| formula | symmetry | system | functional | result |
|---|---|---|---|---|
| Cd₂SSe | No. 115 | +3% (110) biaxial strain | PET-OMAD-S (machine-learned potential) | energy relative to the unstrained cell 5.943 meV/atom; mean in-plane stress, positive in tension 1.251 GPa |
| cadmium mercury zinc oxide (Cd₂HgZn₃O₆) | No. 156 | - | CAM-B3LYP | computed band gap 3.33 eV |
| scandium indium gallium nitride (ScIn₃Ga₂N₆) | No. 156 | - | r2SCAN | mean electron effective mass 0.15 electron masses |
| HfMoSi₄C₆ | No. 25 | - | HSE06 | formation energy -0.03 eV per atom |